Simulation summary

Formula; Symmetry; Theory; Cr spin moment magnitude (with SOC) [μB]; net spin magnetic moment including spin–orbit interaction [μB per formula unit]
Cr2TlCl6; P2_1/m; r²SCAN+U+rVV10; 3.14; 7.00